Simulation summary

Al2Pt (Fm-3m), 0.2 at.% Al-rich
functional: PBEsol + dilute-defect thermodynamics
remark: the same calculation in r2SCAN missed its lab check on diffusion in compounds
effective activation energy for Al vacancy-mediated diffusion at 300 °C (formation + migration): 3.49 eV
total effective activation energy for diffusion by vacancy pairs (divacancies) at 300 °C, formation plus migration: 4.03 eV
Q_eff (300 °C, Al interstitial, formation + migration): 1.29 eV
Q_eff (300 °C, Pt interstitial, formation + migration): 3.59 eV

cubic diamond (C), H_i, N↑ − N↓ equivalent to 1 μB at q = 0 and 0 μB at q = -1
functional: DD-r²SCAN + one-dimensional multiphonon theory with HSE06 coupling
remark: other routes probably dominate; such values missed their lab check badly, and real capture can be far faster
direct NMP electron capture cross section, 300 K, charge state 0: 1.2e-22 cm²

aqueous cleavage of the Si-H bond of Si(OH)-H on an edge of a ten-atom cage cut from silicon and capped with H, as on a (100) face (a cluster model of silicon) by HF2⁻, plus 3 explicit H2O, etchant conc. 1 M, proceeding associatively
functional: PBE0-D3(BJ)/SMD//B3LYP-D4
remark: this method missed its lab check
ΔG‡ at 25 °C (maximum rise in G from the reactants or any prior minimum): 74.4 kJ/mol
log10(k_Eyring/s⁻¹) per bond at 25 °C with 1 mol/L etchant: -0.2

Ce-doped polar orthorhombic Hf0.5Zr0.5O2 (Pca2₁) with Ce on 12.5% of cation sites, σ = 0, one Hf14Zr14Ce4O64 SQS supercell, coherent polarization reversal with polar/spacer layer exchange
functional: DFT (r2SCAN)
remark: not checked against measurements
reaction energy of polarization switching, E_final − E_initial, without dopant rearrangement: 5.0 meV per formula unit
Ps = ΔP/2 along the c axis: 46.2 μC cm⁻²

alpha-quartz O2Si (P3_221), Pt_i, energetically preferred configuration in each charge state
functional: DFT (r2SCAN)
remark: the supercell may bias an open shell's anisotropy; not checked against measurements
linear strain dependence of the formation energy under in-plane biaxial tension on (001), defect charge +1, Fermi level pinned at the valence band edge: -77 meV/%
minimum ∂E_form/∂ε over orientations, uniaxial tension along [100] with lateral relaxation, charge state +1, Fermi level at Ev: -47 meV/%
formation energy change per unit tensile strain under [100] uniaxial stress, highest value over orientations, q = +1, EF at the valence band maximum: -8 meV/%

wurtzite ZnO (P63mc), interstitial H next to interstitial H, charge 0, C3v symmetry, local vibrational mode: the highest of 3, mainly a stretch of H-H
functional: DFT (r2SCAN)
1D anharmonic fundamental frequency along this mode: 4024 cm-1
anharmonic wavenumber of the first overtone: 7779 cm-1
anharmonic fundamental ν01 of the doubly deuterated isotopologue (both H → D): 2902 cm-1
anharmonic H/D frequency ratio: 1.387
(ν_anh − ν_harm)/ν_harm: -6.1 %

amorphous In-Zn oxide (In:Zn = 1:1), O atom (neighbours Zn at 1.92 Å (which has 4 O), Zn at 2.02 Å (4 O), In at 2.13 Å (6 O), Zn at 2.45 Å (5 O); 2.28 Å from the defect) at an O vacancy (charge 0; the missing O was bonded to 1 In and 3 Zn; nearest metals In at 1.5 Å, Zn at 1.7 Å, Zn at 2.4 Å, Zn at 2.4 Å and In at 3.4 Å), 1 eV broadening, energy scale calibrated to ZnO's measured peak
functional: LAK with a full core hole on r²SCAN geometries
remark: not checked against measurements; a learned potential made the glass
O K-edge absorption cross section at the 1st of 3 peaks: 1.07 Mb
O K-edge XAS peak cross-section (peak 2 of 3): 0.70 Mb
O K-edge absorption cross section at the 3rd of 3 peaks: 0.39 Mb

gas-phase reaction BH2(tBu) → BH2 + tBu
functional: ωB97M-V//PBE0-D3(BJ)
remark: not checked against measurements
bond strength as the dissociation enthalpy at T = 298 K: 406.2 kJ/mol
G(products) − G(reactants) at 298 K and 1 bar: 355 kJ/mol
G(products) − G(reactants) at 500 K and 1 bar: 320 kJ/mol
G(products) − G(reactants) at 700 K and 1 bar: 286 kJ/mol

amorphous TiO2 with 4.1 OH per nm², reaction C6H11O* + H* → C6H12O at a full inhibitor layer of 3-hexyne (bound by hexyne + H* → C6H11*; 2.7 per nm²), 1.46 nm² cell
functional: r²SCAN+rVV10
remark: one patch of a glass that a learned potential made
dTS(H–O) of the bond formed in the reaction: 1.16 angstrom
dTS(O–H) of the bond cleaved in the reaction: 1.29 angstrom
dTS(O–Ti) of the bond cleaved in the reaction: 2.04 angstrom
lower limit on the imaginary-mode wavenumber at the TS: 699 cm-1
zero-point energy correction to the activation energy: -0.12 eV

hexagonal MoSe2 (2H, P63/mmc) with 6.25% Br occupancy of the Se site (2.0×10²¹ Br atoms/cm³), bulk layered material, neutral dopants in a periodic supercell, r2SCAN+rVV10 lattice constants of the pristine host
functional: r²SCAN on r²SCAN+rVV10 geometries
remark: the same calculation in HSE06 missed its lab check
spin-orbit-induced relative change in m*_opt of the undoped host at equivalent rigid-band electron doping: 2 %

surface reaction CH2F2_ads → CHF2_ads + H_ads on single-crystal Ir(211)
functional: rev-vdW-DF2
transition-state C–H bond length for the bond being broken: 1.34 angstrom
imaginary frequency of the transition state (magnitude, rigid slab): 329 cm-1
Bader charge on the adsorbate in the transition state (net): -0.01 e
ZPE correction to the forward barrier: -0.12 eV

gaseous OsMe3⁺, triplet, cation of: trimethylosmium
functional: ωB97X-D3(BJ)
zero point energy (ZPE): 2.898 eV